Formula  Symmetry  Functional  Result
CoMnScC$_2$  I-4m2  DFT (r2SCAN)  EFG V$_{zz}$ (Sc) -2.58 ×10²¹ V/m²; η$_Q$(Sc) 0.00; absolute value of eQV_zz/h at the scandium nucleus 13.7 MHz; highest ν$_{NQR}$(Sc) 2.94 MHz; EFG V$_{zz}$ (Mn) 4.90 ×10²¹ V/m²; η$_Q$(Mn) 0.00
ZrNi2B2  Cmc21  DFT (r2SCAN)  EFG V$_{zz}$ (Zr) 1.97 ×10²¹ V/m²; η$_Q$(Zr) 0.81; absolute value of eQV_zz/h at the zirconium nucleus 8.40 MHz; highest ν$_{NQR}$(Zr) 2.29 MHz
RhMgSr  I4/mmm  DFT (r2SCAN)  EFG V$_{zz}$ (Sr) 0.61 ×10²¹ V/m²; η$_Q$(Sr) 0.00; absolute value of eQV_zz/h at the strontium nucleus 4.47 MHz; highest ν$_{NQR}$(Sr) 0.745 MHz; EFG V$_{zz}$ (Mg) 2.34 ×10²¹ V/m²; η$_Q$(Mg) 0.79
In$_6$AgSr$_2$  C2/m  DFT (r2SCAN)  EFG V$_{zz}$ (Sr) 0.63 ×10²¹ V/m²; η$_Q$(Sr) 0.72; absolute value of eQV_zz/h at the strontium nucleus 4.68 MHz; highest ν$_{NQR}$(Sr) 0.746 MHz; EFG V$_{zz}$ (Ag) -0.43 ×10²¹ V/m²; η$_Q$(Ag) 0.12
Mg$_3$Yb$_4$H$_{14}$  P-62m  DFT (r2SCAN)  EFG V$_{zz}$ (Mg) 1.66 ×10²¹ V/m²; η$_Q$(Mg) 0.57; absolute value of eQV_zz/h at the magnesium nucleus 7.98 MHz; highest ν$_{NQR}$(Mg) 2.27 MHz
Ca2Ni4GeP3  P-4m2  DFT (r2SCAN)  EFG V$_{zz}$ (Ca) 0.96 ×10²¹ V/m²; η$_Q$(Ca) 0.80; absolute value of eQV_zz/h at the calcium nucleus 0.950 MHz; highest ν$_{NQR}$(Ca) 0.190 MHz; EFG V$_{zz}$ (Ge) -14.3 ×10²¹ V/m²; η$_Q$(Ge) 0.00
Sr$_3$GeS$_4$  Pmm2  r²SCAN+rVV10  EFG V$_{zz}$ (Ge) 4.96 ×10²¹ V/m²; η$_Q$(Ge) 0.03; absolute value of eQV_zz/h at the germanium nucleus 23.5 MHz; highest ν$_{NQR}$(Ge) 3.92 MHz
Ga$_2$Cu$_2$Sc$_2$Y  R-3m  DFT (r2SCAN)  EFG V$_{zz}$ (Y) -4.66 ×10²¹ V/m²; η$_Q$(Y) 0.00; EFG V$_{zz}$ (Sc) 1.31 ×10²¹ V/m²; η$_Q$(Sc) 0.00; absolute value of eQV_zz/h at the scandium nucleus 6.98 MHz; highest ν$_{NQR}$(Sc) 1.50 MHz